[PBEsol ΔSCF on r2SCAN+rVV10 geometries] Ir(111)-(2×2) with 0.25 ML of O in fcc sites, surface Ir atom (bonded to 9 Ir, and to O of the adsorbate; 1.2 Å below the adsorbate-free surface's top heavy atom) beside intact adsorbed EtOH, 0.98 nm⁻² coverage: BE(Ir 4f7/2) relative to the Fermi edge with single-line experimental calibration = 60.46 eV, Ir 4f7/2 BE shift from the substrate signal = -0.34 eV